Simulation summary

According to GGA-PBEsol, the BiLiSeTe(100) surface (space group Pmn2_1) (8.9 Å thick) has a calculated electronic band gap of 0.60 eV.

According to GGA-PBEsol, In substituting for Zn in ZnMn2S4 (space group I41/amd) (1 in 4) has a density of electronic states g(E) within roughly 0.4 eV on either side of the Fermi level of 0.591 states/eV per atom, a spin polarisation near the Fermi level of -70.08 %, a net μ_spin per cell of 15.22 μB and a maximum local spin moment of 1.865 μB.